First-principles data

BaZrO3 (barium zirconate) (I4/mcm)
functional: PBEsol
mean electron effective mass: 0.46 m_e